Simulation summary

Mn2VTi (P4/mmm, tetragonal), dilute limit of Cu doping by r2SCAN (remark: it replaces Ti) => enthalpy of solution at saturation 0.60 eV, relaxation volume ΔV_rel 6.1 Å³ per solute atom, magnetic moment of the solute atom 0.1 μ_B